{"formula": "amorphous indium zinc oxide with an atomic In:Zn ratio of 5:1", "case": "In atom (bonded to 5 O; 3.40 Å from the defect) at an O vacancy (charge 0; the missing O was bonded to 2 In and 1 Zn; nearest metals In at 1.2 Å, In at 2.1 Å, Zn at 2.2 Å, Zn at 3.1 Å and In at 3.4 Å)", "xc": "r2SCAN meta-GGA", "remark": "not checked against measurements; a learned potential made the glass; with the core hole its sign may differ", "initial-state In 1s core-level binding energy shift relative to the In average in the defect-free film [eV]": 0.37, "defect-induced initial-state shift in the In 1s binding energy of the same atom [eV]": -0.04}
{"formula": "amorphous In-Zn oxide (In:Zn = 2:1)", "case": "In atom (bonded to 5 O; 2.88 Å from the defect) at an O vacancy holding two H (charge +2; as one H on metal and a hydroxyl; the missing O was bonded to 2 In and 2 Zn; nearest metals Zn at 2.2 Å, In at 2.2 Å, Zn at 2.3 Å, In at 2.6 Å and In at 2.9 Å)", "xc": "r2SCAN meta-GGA", "remark": "not checked against measurements; a learned potential made the glass; includes a lasting rearrangement of the glass; without the cell's charged background, about 0.2 eV higher per unit of positive charge; with the core hole its sign may differ", "initial-state In 1s core-level binding energy shift relative to the In average in the defect-free film [eV]": 0.15, "defect-induced initial-state shift in the In 1s binding energy of the same atom [eV]": 0.23}
{"formula": "amorphous indium zinc oxide with an atomic In:Zn ratio of 1:1", "case": "In atom (bonded to 5 O; to 6 O without the defect; 2.46 Å from the defect) at an O vacancy (charge 0; the missing O was bonded to 4 In; nearest metals In at 1.4 Å, In at 2.0 Å, In at 2.4 Å, In at 2.5 Å and Zn at 3.3 Å)", "xc": "r2SCAN meta-GGA", "remark": "not checked against measurements; a learned potential made the glass; with the core hole its sign may differ", "initial-state In 1s core-level binding energy shift relative to the In average in the defect-free film [eV]": 0.59, "defect-induced initial-state shift in the In 1s binding energy of the same atom [eV]": 0.46}
{"formula": "non-crystalline In–Ga–Zn oxide with [In]:[Ga]:[Zn] = 3:2:1", "case": "In atom (bonded to 6 O; 3.75 Å from the defect) at an O vacancy (charge 0; the missing O was bonded to 1 In, 1 Ga and 1 Zn; nearest metals Zn at 1.6 Å, Ga at 1.6 Å, In at 2.2 Å, Ga at 3.2 Å and Ga at 3.7 Å)", "xc": "r2SCAN meta-GGA", "remark": "not checked against measurements; a learned potential made the glass; with the core hole its sign may differ", "initial-state In 1s core-level binding energy shift relative to the In average in the defect-free film [eV]": -0.20, "defect-induced initial-state shift in the In 1s binding energy of the same atom [eV]": -0.34}
{"formula": "amorphous indium gallium oxide with an atomic In:Ga ratio of 1:1", "case": "In atom (with a share of the trapped electrons; neighbours O at 2.11, 2.12, 2.25 and 2.26 Å; nearest metal Ga at 2.67 Å; 3.15 Å from the defect) at interstitial H (charge -1; as a hydroxyl; nearest metals Ga at 2.3 Å, Ga at 2.5 Å, In at 2.5 Å, In at 3.2 Å and In at 3.2 Å)", "xc": "r2SCAN meta-GGA", "remark": "not checked against measurements; a learned potential made the glass; metals trap two of the electrons, and in HSE06 such forms are almost never as stable as charge +1; includes a lasting rearrangement of the glass; without the cell's charged background, about 0.2 eV higher per unit of positive charge; with the core hole its sign may differ", "initial-state In 1s core-level binding energy shift relative to the In average in the defect-free film [eV]": -0.03, "defect-induced initial-state shift in the In 1s binding energy of the same atom [eV]": 0.06}
{"formula": "amorphous In-Ga-Zn oxide (In:Ga:Zn = 2:3:1)", "case": "In atom (neighbours O at 2.08, 2.12, 2.15 and 2.30 Å; H at 1.82 Å; nearest metal Ga at 3.18 Å; 1.82 Å from the defect) at an O vacancy holding two H (charge 0; as two H on metals; the missing O was bonded to 2 In and 2 Ga; nearest metals Ga at 2.2 Å, In at 2.3 Å, In at 2.4 Å, Ga at 2.5 Å and In at 3.4 Å)", "xc": "r2SCAN meta-GGA", "remark": "not checked against measurements; a learned potential made the glass; with the core hole its sign may differ", "initial-state In 1s core-level binding energy shift relative to the In average in the defect-free film [eV]": 0.00, "defect-induced initial-state shift in the In 1s binding energy of the same atom [eV]": -0.11}
{"formula": "amorphous indium gallium oxide with an atomic In:Ga ratio of 2:1", "case": "In atom (bonded to 5 O; to 6 O without the defect; 3.73 Å from the defect) at an O vacancy (charge +2; the missing O was bonded to 2 In and 1 Ga; nearest metals Ga at 2.0 Å, In at 2.3 Å, In at 2.6 Å, Ga at 2.9 Å and Ga at 3.7 Å)", "xc": "r2SCAN meta-GGA", "remark": "not checked against measurements; a learned potential made the glass; without the cell's charged background, about 0.2 eV higher per unit of positive charge; with the core hole its sign may differ", "initial-state In 1s core-level binding energy shift relative to the In average in the defect-free film [eV]": 0.40, "defect-induced initial-state shift in the In 1s binding energy of the same atom [eV]": 0.34}
{"formula": "non-crystalline In–Ga–Zn oxide with [In]:[Ga]:[Zn] = 3:1:1", "case": "In atom (bonded to 5 O and 1 H; to 5 O without the defect; 1.93 Å from the defect) at interstitial H (charge -1; as H on metal; nearest metals In at 1.9 Å, In at 1.9 Å, Ga at 3.2 Å, Ga at 3.3 Å and Ga at 3.3 Å)", "xc": "r2SCAN meta-GGA", "remark": "not checked against measurements; a learned potential made the glass; usually not the lowest form at this charge; without the cell's charged background, about 0.2 eV higher per unit of positive charge; with the core hole its sign may differ", "initial-state In 1s core-level binding energy shift relative to the In average in the defect-free film [eV]": 0.20, "defect-induced initial-state shift in the In 1s binding energy of the same atom [eV]": -0.18}
{"formula": "amorphous In2O3", "case": "In atom (with a share of the trapped electrons; neighbours O at 2.08, 2.20, 2.23 and 2.27 Å; nearest metal In at 3.09 Å; 1.98 Å from the defect) at an O vacancy (charge 0; the missing O was bonded to 4 In; nearest metals In at 1.7 Å, In at 2.0 Å, In at 2.3 Å, In at 2.7 Å and In at 3.4 Å)", "xc": "r2SCAN meta-GGA", "remark": "not checked against measurements; a learned potential made the glass; with the core hole its sign may differ", "initial-state In 1s core-level binding energy shift relative to the In average in the defect-free film [eV]": 0.50, "defect-induced initial-state shift in the In 1s binding energy of the same atom [eV]": 0.31}
{"formula": "non-crystalline In–Ga–Zn oxide with [In]:[Ga]:[Zn] = 10:1:1", "case": "In atom (bonded to 6 O; 3.97 Å from the defect) at an O vacancy with one H 3.3 Å away (charge -1; as H on metal; the missing O was bonded to 2 Ga and 1 Zn; the metals nearest to the vacant site are Ga at 1.6 Å, In at 2.0 Å, Ga at 2.2 Å, Zn at 3.3 Å and In at 3.7 Å)", "xc": "r2SCAN meta-GGA", "remark": "not checked against measurements; a learned potential made the glass; it may ionize in a larger cell; metals trap two of the electrons, and in HSE06 such forms are almost never as stable as charge +1; includes a lasting rearrangement of the glass; without the cell's charged background, about 0.2 eV higher per unit of positive charge; with the core hole its sign may differ", "initial-state In 1s core-level binding energy shift relative to the In average in the defect-free film [eV]": -0.62, "defect-induced initial-state shift in the In 1s binding energy of the same atom [eV]": 0.25}
{"formula": "non-crystalline In–Ga–Zn oxide with [In]:[Ga]:[Zn] = 2:1:3", "case": "In atom (neighbours O at 2.08, 2.10, 2.15, 2.23, 2.25 and 2.43 Å; nearest metal Zn at 2.83 Å; 2.58 Å from the defect) at interstitial H (charge +1; as a hydroxyl; nearest metals In at 2.6 Å, Ga at 2.6 Å, In at 2.7 Å, In at 3.1 Å and In at 3.2 Å)", "xc": "r2SCAN meta-GGA", "remark": "not checked against measurements; a learned potential made the glass; includes a lasting rearrangement of the glass; without the cell's charged background, about 0.2 eV higher per unit of positive charge; with the core hole its sign may differ", "initial-state In 1s core-level binding energy shift relative to the In average in the defect-free film [eV]": -0.02, "defect-induced initial-state shift in the In 1s binding energy of the same atom [eV]": -0.33}
{"formula": "amorphous In-Ga-Zn oxide (In:Ga:Zn = 2:1:2)", "case": "In atom (bonded to 6 O; 3.22 Å from the defect) at interstitial H (charge +1; as a hydroxyl; nearest metals Zn at 2.5 Å, Zn at 2.6 Å, In at 2.8 Å, In at 2.8 Å and In at 3.2 Å)", "xc": "r2SCAN meta-GGA", "remark": "not checked against measurements; a learned potential made the glass; includes a lasting rearrangement of the glass; without the cell's charged background, about 0.2 eV higher per unit of positive charge; with the core hole its sign may differ", "initial-state In 1s core-level binding energy shift relative to the In average in the defect-free film [eV]": -0.03, "defect-induced initial-state shift in the In 1s binding energy of the same atom [eV]": -0.10}
{"formula": "amorphous In-Ga-Zn oxide (In:Ga:Zn = 5:1:6)", "case": "In atom (bonded to 4 O; to 6 O without the defect; 2.23 Å from the defect) at an O vacancy holding one H (charge -1; as H on metal; the missing O was bonded to 4 In; nearest metals In at 1.5 Å, In at 2.1 Å, In at 2.2 Å, In at 2.5 Å and Zn at 3.7 Å)", "xc": "r2SCAN meta-GGA", "remark": "not checked against measurements; a learned potential made the glass; it may ionize in a larger cell; metals trap two of the electrons, and in HSE06 such forms are almost never as stable as charge +1; without the cell's charged background, about 0.2 eV higher per unit of positive charge; with the core hole its sign may differ", "initial-state In 1s core-level binding energy shift relative to the In average in the defect-free film [eV]": 0.23, "defect-induced initial-state shift in the In 1s binding energy of the same atom [eV]": 0.17}
{"formula": "non-crystalline In–Ga–Zn oxide with [In]:[Ga]:[Zn] = 1:4:1", "case": "In atom (bonded to 6 O; 3.90 Å from the defect) at interstitial H (charge -1; as H on metal; nearest metals Ga at 1.6 Å, Zn at 1.8 Å, Ga at 2.8 Å, Ga at 2.9 Å and Ga at 3.0 Å)", "xc": "r2SCAN meta-GGA", "remark": "not checked against measurements; a learned potential made the glass; usually not the lowest form at this charge; without the cell's charged background, about 0.2 eV higher per unit of positive charge; with the core hole its sign may differ", "initial-state In 1s core-level binding energy shift relative to the In average in the defect-free film [eV]": -0.63, "defect-induced initial-state shift in the In 1s binding energy of the same atom [eV]": -0.15}
{"formula": "non-crystalline In–Ga–Zn oxide with [In]:[Ga]:[Zn] = 1:2:1", "case": "In atom (bonded to 5 O; 3.96 Å from the defect) at interstitial H (charge +1; as a hydroxyl; nearest metals Ga at 2.5 Å, Ga at 2.5 Å, Zn at 2.9 Å, In at 3.0 Å and In at 4.0 Å)", "xc": "r2SCAN meta-GGA", "remark": "not checked against measurements; a learned potential made the glass; includes a lasting rearrangement of the glass; without the cell's charged background, about 0.2 eV higher per unit of positive charge; with the core hole its sign may differ", "initial-state In 1s core-level binding energy shift relative to the In average in the defect-free film [eV]": 0.24, "defect-induced initial-state shift in the In 1s binding energy of the same atom [eV]": -0.01}
{"formula": "amorphous indium gallium oxide with an atomic In:Ga ratio of 1:5", "case": "In atom (bonded to 6 O; to 5 O without the defect; 3.74 Å from the defect) at an O vacancy holding one H (charge +1; as H on metal; the missing O was bonded to 3 Ga; nearest metals Ga at 1.5 Å, Ga at 1.9 Å, Ga at 3.4 Å, Ga at 3.6 Å and Ga at 3.6 Å)", "xc": "r2SCAN meta-GGA", "remark": "not checked against measurements; a learned potential made the glass; includes a lasting rearrangement of the glass; without the cell's charged background, about 0.2 eV higher per unit of positive charge; with the core hole its sign may differ", "initial-state In 1s core-level binding energy shift relative to the In average in the defect-free film [eV]": 0.04, "defect-induced initial-state shift in the In 1s binding energy of the same atom [eV]": -0.14}
{"formula": "non-crystalline In–Ga–Zn oxide with [In]:[Ga]:[Zn] = 4:1:1", "case": "In atom (bonded to 4 O; to 5 O without the defect; 2.48 Å from the defect) at an O vacancy holding two H (charge +2; as one H on metal and a hydroxyl; the missing O was bonded to 4 In; nearest metals In at 2.1 Å, In at 2.3 Å, In at 2.5 Å, In at 2.6 Å and Ga at 3.3 Å)", "xc": "r2SCAN meta-GGA", "remark": "not checked against measurements; a learned potential made the glass; without the cell's charged background, about 0.2 eV higher per unit of positive charge; with the core hole its sign may differ", "initial-state In 1s core-level binding energy shift relative to the In average in the defect-free film [eV]": 0.83, "defect-induced initial-state shift in the In 1s binding energy of the same atom [eV]": 0.58}
{"formula": "amorphous indium zinc oxide with an atomic In:Zn ratio of 1:2", "case": "In atom (bonded to 6 O; 2.85 Å from the defect) at interstitial H (charge -1; as H on metal; nearest metals In at 1.9 Å, In at 2.0 Å, Zn at 2.8 Å, In at 2.9 Å and Zn at 3.1 Å)", "xc": "r2SCAN meta-GGA", "remark": "not checked against measurements; a learned potential made the glass; usually not the lowest form at this charge; without the cell's charged background, about 0.2 eV higher per unit of positive charge; with the core hole its sign may differ", "initial-state In 1s core-level binding energy shift relative to the In average in the defect-free film [eV]": 0.27, "defect-induced initial-state shift in the In 1s binding energy of the same atom [eV]": -0.20}
{"formula": "non-crystalline In–Ga–Zn oxide with [In]:[Ga]:[Zn] = 5:1:3", "case": "In atom (bonded to 5 O; 3.43 Å from the defect) at an O vacancy holding two H (charge 0; as two H on metals; the missing O was bonded to 2 In and 2 Zn; nearest metals In at 2.1 Å, Zn at 2.3 Å, In at 2.4 Å, Zn at 2.6 Å and Zn at 3.7 Å)", "xc": "r2SCAN meta-GGA", "remark": "not checked against measurements; a learned potential made the glass; with the core hole its sign may differ", "initial-state In 1s core-level binding energy shift relative to the In average in the defect-free film [eV]": 0.11, "defect-induced initial-state shift in the In 1s binding energy of the same atom [eV]": -0.05}
{"formula": "amorphous indium gallium oxide with an atomic In:Ga ratio of 3:1", "case": "In atom (bonded to 6 O; 3.71 Å from the defect) at an O vacancy holding one H (charge +1; as H on metal; the missing O was bonded to 4 In; nearest metals In at 2.2 Å, In at 2.3 Å, In at 2.3 Å, In at 2.4 Å and In at 3.6 Å)", "xc": "r2SCAN meta-GGA", "remark": "not checked against measurements; a learned potential made the glass; without the cell's charged background, about 0.2 eV higher per unit of positive charge; with the core hole its sign may differ", "initial-state In 1s core-level binding energy shift relative to the In average in the defect-free film [eV]": 0.07, "defect-induced initial-state shift in the In 1s binding energy of the same atom [eV]": -0.01}
{"formula": "amorphous InGaZnO4", "case": "In atom (bonded to 5 O; 3.54 Å from the defect) at an O vacancy (charge +2; the missing O was bonded to 1 In, 1 Ga and 2 Zn; nearest metals Zn at 1.9 Å, Ga at 2.0 Å, Zn at 2.4 Å, In at 2.5 Å and Ga at 3.2 Å)", "xc": "r2SCAN meta-GGA", "remark": "not checked against measurements; a learned potential made the glass; without the cell's charged background, about 0.2 eV higher per unit of positive charge; with the core hole its sign may differ", "initial-state In 1s core-level binding energy shift relative to the In average in the defect-free film [eV]": 0.19, "defect-induced initial-state shift in the In 1s binding energy of the same atom [eV]": 0.08}
{"formula": "non-crystalline In–Ga–Zn oxide with [In]:[Ga]:[Zn] = 3:1:2", "case": "In atom (bonded to 6 O; 3.28 Å from the defect) at an O vacancy with one H 2.3 Å away (charge -1; as H on metal; the missing O was bonded to 3 In and 1 Ga; the metals nearest to the vacant site are Ga at 1.8 Å, In at 2.1 Å, In at 2.3 Å, In at 2.7 Å and Zn at 3.0 Å)", "xc": "r2SCAN meta-GGA", "remark": "not checked against measurements; a learned potential made the glass; the structure isn't a minimum in HSE06; it may ionize in a larger cell; metals trap two of the electrons, and in HSE06 such forms are almost never as stable as charge +1; without the cell's charged background, about 0.2 eV higher per unit of positive charge; with the core hole its sign may differ", "initial-state In 1s core-level binding energy shift relative to the In average in the defect-free film [eV]": 0.01, "defect-induced initial-state shift in the In 1s binding energy of the same atom [eV]": -0.06}